Calculations on WMo3S7Se (P3m1) with PBE+D3(BJ) yield a length of lattice vector a of 3.165 angstrom, a length of lattice vector c of 24.37 angstrom, a density ρ of 6.087 g/cm3, a mean nearest-neighbour distance of 2.413 angstrom, a smallest first-neighbour distance of molybdenum of 2.394 angstrom and a d_max from Mo to its first coordination shell of 2.514 angstrom.
With PBE, we obtain for a 2D sheet of BiSbTe3 a length of lattice vector a of 4.367 angstrom, a mean nearest-neighbour distance of 3.081 angstrom and a thickness between the outermost atoms of 7.497 angstrom.
With PBE+D3(BJ), we obtain for PtNbS4 (No. 10) (at 1 GPa) a length of lattice vector a of 5.341 angstrom, a b-axis lattice constant of 3.482 angstrom, a length of lattice vector c of 5.918 angstrom, a density ρ of 6.280 g/cm3, a mean nearest-neighbour distance of 2.419 angstrom and a smallest first-neighbour distance of niobium of 2.435 angstrom.
With PBEsol, we obtain for Cd6As3Sb (R-3m) a length of lattice vector a of 9.245 angstrom, a length of lattice vector c of 10.65 angstrom, a density ρ of 6.455 g/cm3 and a mean nearest-neighbour distance of 2.743 angstrom.